At the DFT-PBEsol level, Mg$_7$PbSe$_6$Te$_2$ (Amm2) (+1.2% uniaxial strain along [001]) shows a hole mass (harmonic mean over directions) of 2.048 m_e, an energy relative to the unstrained cell of 0.250 meV/atom and a uniaxial stress, positive in tension of 0.235 GPa.
According to PBE+D3(BJ), W2SeTe3 (P3m1) (-2.4% biaxial strain in the (0001) plane) (remark: doubtful) has a static dielectric constant of 17.4.